Calculated properties

Formula	Symmetry	Case	Theory	Remark	Result
silicon	-	C_Si-Te_Si, spin state with total moment 1 μB for defect charge +1 and 0 μB for defect charge 0	r²SCAN	-	mass-weighted displacement ΔQ between the charge states (+1/0) 0.80 amu^½ Å; largest displacement of an atom between the charge states (+1/0) 0.08 Å
splitting of chemisorbed CH3CH(CH3)N into adsorbed CH3C(CH3)N and a hydrogen adatom on Al-terminated Ni2Al3(10-11)	-	-	rev-vdW-DF2	-	C-H distance in the transition state (breaking bond) 1.60 Å; magnitude of the transition state's imaginary frequency (rigid slab) 614 cm-1; net Bader charge on the adsorbate in the transition state -1.64 e; zero-point correction to the forward barrier -0.16 eV
4H-silicon carbide	P6_3mc	Mg_Si-Sc_Si, 4H polytype, charge -1, spin 1, on the hexagonal site of Si and the quasi-cubic site of Si, about C1 symmetry, nucleus: Sc with 4 C at 2.10 to 2.18 Å, part of the defect, 2.1 Å from the atom with the most spin	r2SCAN on HSE06 geometries	the ground state is unsure	net spin on the atom (in its Voronoi cell) 0.084 electrons
the gas-phase dissociative electron attachment e⁻ + Co(MeCp)(C4H6) → Co(C4H6) + MeCp⁻	-	ligand: butadiene	B2GP-PLYP-D3(BJ)//ωB97X-D3(BJ)	not checked against measurements; the double hybrid and the other functionals disagree; a ground state's spin is unsure	thermochemical threshold energy at 0 K 3.81 eV
rhombohedral barium titanate	-	Au_Ti center	HSE	-	emission width at 300 K (hole capture at charge -2) 0.69 eV
rhombohedral LaAlO3	R-3c	N on O's site next to interstitial H, charge 0, C1 symmetry, local vibrational mode: the 2nd highest of 2, a bend or wag of H across its bond to N	PBEsol at r2SCAN's lattice	-	harmonic wavenumber 1019 cm-1
amorphous Ga-Zn oxide (Ga:Zn = 1:5)	-	O atom (bonded to 5 Zn at 1.94 to 2.26 Å), defect-free, quenched sample 7	r2SCAN with semicore states	such values missed their lab check; a learned potential made the glass	quadrupole coupling C_Q of ¹⁷O 2.42 MHz
WSi2	I4/mmm	Si on W's site paired with one W vacancy	RPBE	the same calculation in r2SCAN missed its lab check on diffusion in compounds; a lower path may exist	migration barrier (in the basal plane) 4.38 eV; migration barrier counted from the lowest metastable state on its path (in the basal plane) 4.26 eV; migration barrier (along c) 6.28 eV
a shorted capacitor of wurtzite Al0.67Sc0.33N (0001) between Ti-ended TiN(111) electrodes	-	8 cation planes thick, ordered alloy with zigzag chains of the rarer cation, rock-salt TiN strained to fit the film, single domain, with Y in place of all the outermost cations at its top interface	LDA on r2SCAN+rVV10 geometries	not checked against measurements; the electrode is strained by up to 5.6%; an interface reacted	energy difference between the polarities (polarized up minus down) 0.32 J/m²
SiO2(101) (α-cristobalite, single SiOH: 4.9 nm⁻²)	-	C atom (in a molecule with no bond to the surface; bonded to 3 H and Si; one of 3 alike) of intact adsorbed SiMe3(NH2), at a coverage of 0.61/nm²	r2SCAN ΔSCF on r2SCAN+rVV10 geometries	not checked against measurements	core-level C 1s binding-energy shift (relative to C bonded to 3 H and Si in gaseous SiMe3(NH2)) 0.02 eV; initial-state part of the C 1s shift (relative to C bonded to 3 H and Si in gaseous SiMe3(NH2)) 0.57 eV; final-state (screening) part of the C 1s shift (relative to C bonded to 3 H and Si in gaseous SiMe3(NH2)) -0.55 eV
one argon atom introduced into the amorphous Ta4N5 structure	-	averaged over cells, excluding ZPE	PBEsol on rescaled r2SCAN geometries	not checked against measurements; a most stable site has a host atom moved to another place, and a lower one may have been missed; a cell of the glass isn't fully settled; a learned potential made the glass	solution energy at the most stable site (per atom, from Ar gas) 2.51 eV
amorphous Ga-Zn oxide (Ga:Zn = 2:1)	-	O atom (neighbours Ga at 1.82 Å (which has 4 O), Ga at 1.94 Å (4 O), Zn at 2.02 Å (5 O); 3.71 Å from the defect) at interstitial H (charge -1; as H on metal; nearest metals Zn at 1.6 Å, Ga at 1.8 Å, Ga at 2.9 Å, Zn at 3.1 Å and Zn at 3.2 Å)	HSE06 on r2SCAN geometries	such values missed their lab check; a learned potential made the glass; usually not the lowest form at this charge	quadrupole coupling C_Q of ¹⁷O 5.35 MHz; field-gradient asymmetry η 0.87
bare, unpassivated (-111) surface of the monoclinic polymorph of HfO2	-	surface Hf atom (bonded to 6 O, and to C of the adsorbate; 1.1 Å below the adsorbate-free surface's top heavy atom) beside intact adsorbed CO, at a coverage of 0.76/nm²	HSE06 ΔSCF on r2SCAN+rVV10 geometries	its lab check passed, but had no case like this; its calibration, in a metal, may not carry over; less sure for a transition metal in a compound	core-level Hf 4f7/2 binding energy (from the vacuum level of the adsorbate-free surface, calibrated to one measured line) 21.82 eV
the transition state of the gas-phase ligand exchange Cu(dmap)2 + SiH2I2 → Cu(dmap)I + SiH2IOCH(CH2N(CH3)2)(CH3)	-	doublet path; dmap: 1-dimethylamino-2-propoxide	ωB97X-D3(BJ)	-	Si-O distance (forming bond) 1.77 Å; Si-O Mayer bond order (forming bond) 0.75
exchange reaction In(CH3)3(g) + GeH4(g) → InH(CH3)2(g) + GeH3CH3(g)	-	-	ωB97X-D3(BJ)	-	In-H distance (new bond in the first product) 1.74 Å; In-H Mayer bond order (new bond in the first product) 0.93; Hirshfeld charge on the In in the first product 0.55 e; Ge-C distance (new bond in the second product) 1.95 Å; Ge-C Mayer bond order (new bond in the second product) 1.06; Hirshfeld charge on the Ge in the second product 0.28 e
HI on Ir(111) with 1.9 hfac nm⁻² preadsorbed	-	1.61 nm² cell, hfac: hexafluoroacetylacetonate	rev-vdW-DF2	-	shortest bond from adsorbate I to surface Ir 2.69 Å; I-H bond length within the adsorbate 1.65 Å